DFT results

- IrPdPt3 in P-1: r²SCAN plasma frequency 4.41 eV, rms Fermi velocity 2.67 ×10⁵ m/s, resistivity times mean free path 7.82 ×10⁻¹⁶ Ω m², lowest plasma frequency 4.04 eV, highest plasma frequency 4.76 eV, resistivity times mean free path along best axis 6.98 ×10⁻¹⁶ Ω m²
- tetragonal Rh2HfEu in P4/mmm: r²SCAN plasma frequency 3.56 eV, rms Fermi velocity 4.24 ×10⁵ m/s, resistivity times mean free path 19.3 ×10⁻¹⁶ Ω m², lowest plasma frequency 3.42 eV, highest plasma frequency 3.63 eV, resistivity times mean free path along best axis 19.3 ×10⁻¹⁶ Ω m²
- monoclinic Cu3AgSe2 in C2/m: r²SCAN plasma frequency 0.73 eV, rms Fermi velocity 3.45 ×10⁵ m/s, resistivity times mean free path 389 ×10⁻¹⁶ Ω m², lowest plasma frequency 0.50 eV, highest plasma frequency 0.91 eV, resistivity times mean free path along best axis 229 ×10⁻¹⁶ Ω m²
- hexagonal GaZn2Rh in P6_3/mmc: r²SCAN plasma frequency 6.01 eV, rms Fermi velocity 6.89 ×10⁵ m/s, resistivity times mean free path 10.3 ×10⁻¹⁶ Ω m², lowest plasma frequency 4.69 eV, highest plasma frequency 6.57 eV, resistivity times mean free path along best axis 8.97 ×10⁻¹⁶ Ω m²
- hexagonal Rh12Sc2P7 in P-6: r²SCAN plasma frequency 2.20 eV, rms Fermi velocity 2.17 ×10⁵ m/s, resistivity times mean free path 25.1 ×10⁻¹⁶ Ω m², lowest plasma frequency 1.82 eV, highest plasma frequency 2.82 eV, resistivity times mean free path along best axis 15.2 ×10⁻¹⁶ Ω m²
- tetragonal Rh5MgCa2Si2 in P4/mbm: r²SCAN plasma frequency 3.48 eV, rms Fermi velocity 4.39 ×10⁵ m/s, resistivity times mean free path 18.9 ×10⁻¹⁶ Ω m², lowest plasma frequency 2.85 eV, highest plasma frequency 4.48 eV, resistivity times mean free path along best axis 11.0 ×10⁻¹⁶ Ω m²
- La4SbAs3 in Pmmm: r²SCAN+rVV10 plasma frequency 0.52 eV, rms Fermi velocity 3.01 ×10⁵ m/s, resistivity times mean free path 607 ×10⁻¹⁶ Ω m², lowest plasma frequency 0.49 eV, highest plasma frequency 0.56 eV, resistivity times mean free path along best axis 549 ×10⁻¹⁶ Ω m²
- monoclinic In3Cu in P2_1/m: r²SCAN plasma frequency 7.67 eV, rms Fermi velocity 10.9 ×10⁵ m/s, resistivity times mean free path 9.91 ×10⁻¹⁶ Ω m², lowest plasma frequency 6.73 eV, highest plasma frequency 8.45 eV, resistivity times mean free path along best axis 8.42 ×10⁻¹⁶ Ω m²
- monoclinic Pd2CoLa6 in P2_1/c: r²SCAN plasma frequency 1.70 eV, rms Fermi velocity 1.81 ×10⁵ m/s, resistivity times mean free path 33.8 ×10⁻¹⁶ Ω m², lowest plasma frequency 1.53 eV, highest plasma frequency 1.86 eV, resistivity times mean free path along best axis 28.5 ×10⁻¹⁶ Ω m²
- monoclinic Cu4La11Si6 in C2/m: r²SCAN plasma frequency 0.98 eV, rms Fermi velocity 1.44 ×10⁵ m/s, resistivity times mean free path 78.1 ×10⁻¹⁶ Ω m², lowest plasma frequency 0.74 eV, highest plasma frequency 1.25 eV, resistivity times mean free path along best axis 49.1 ×10⁻¹⁶ Ω m²
- CoPdSn4 in P4/mmm: r²SCAN plasma frequency 4.69 eV, rms Fermi velocity 6.56 ×10⁵ m/s, resistivity times mean free path 16.9 ×10⁻¹⁶ Ω m², lowest plasma frequency 4.27 eV, highest plasma frequency 4.89 eV, resistivity times mean free path along best axis 16.2 ×10⁻¹⁶ Ω m²
- orthorhombic Zn5Cu2Ca in Immm: r²SCAN plasma frequency 6.81 eV, rms Fermi velocity 8.83 ×10⁵ m/s, resistivity times mean free path 9.80 ×10⁻¹⁶ Ω m², lowest plasma frequency 6.45 eV, highest plasma frequency 7.27 eV, resistivity times mean free path along best axis 8.82 ×10⁻¹⁶ Ω m²